Calculated properties

bare Co(0001) surface, O atom (bonded to 3 Co of the surface) of the adsorbed product of the step MoO2Cl2 → MoOCl2* + O*, coverage 1.19 × 10¹⁴ cm⁻² by r2SCAN+rVV10 (remark: the product may have lower forms) -> shortest bond length O-Co (to the surface) 1.85 Å, longest bond length O-Co (to the surface) 1.87 Å, height above the adsorbate-free surface's top heavy atom 1.2 Å